First-principles data

Ni4Cu3Zn (I4/mmm), (100) face, film thickness 7.9 Å | DFT-r2SCAN (remark: doubtful) | density of states within about 0.2 eV of the Fermi level: 1.380 states/eV per atom
Ag2Sn (I4/mmm), (100) face, film thickness 9.1 Å | PBEsol+D3 | density of states within about 0.2 eV of the Fermi level: 0.329 states/eV per atom
Ti2NbAl5 (I4/mmm) | DFT-PBEsol | density of states within about 0.2 eV of the Fermi level: 0.621 states/eV per atom | shear modulus (Hill average): 79.81 GPa | Young's modulus (Hill average): 197.6 GPa | elastic constant C11: 192.6 GPa | elastic constant C12: 100.5 GPa | elastic constant C13: 85.09 GPa
MnAlTe4 (P2/m), 2D slab, 2L | mBEEF (remark: doubtful) | density of states within about 0.2 eV of the Fermi level: 0.412 states/eV per atom
PtNiGe2 (P21/m) | DFT-HSE06 | density of states within about 0.2 eV of the Fermi level: 0.280 states/eV per atom
Mg2Au3Ag3 (Immm) | r²SCAN+D4 | density of states within about 0.2 eV of the Fermi level: 0.273 states/eV per atom
W2MoCo3 (Pmm2), (110) face, film thickness 8.5 Å | DFT-PBEsol | density of states within about 0.2 eV of the Fermi level: 1.289 states/eV per atom
ordered Ta1.5Nb0.5Mo (P4/mmm), (110) face, film thickness 9.1 Å | DFT-HSE06 | density of states within about 0.2 eV of the Fermi level: 0.750 states/eV per atom
Sc4STe5 (C2/m), (100) surface, 8.4 Å film | r²SCAN+SOC | density of states within about 0.2 eV of the Fermi level: 0.178 states/eV per atom
LaAu2ZnGa2 (P-3m1), (11-20) face, film thickness 6.6 Å | HSEsol | density of states within about 0.2 eV of the Fermi level: 0.561 states/eV per atom
Ba3Ge4 (Immm), (100) surface, 6.4 Å film | DFT-PBEsol | density of states within about 0.2 eV of the Fermi level: 0.593 states/eV per atom
CaZn (Pm-3m), (110) face, film thickness 15.3 Å | r²SCAN+rVV10 | density of states within about 0.2 eV of the Fermi level: 0.740 states/eV per atom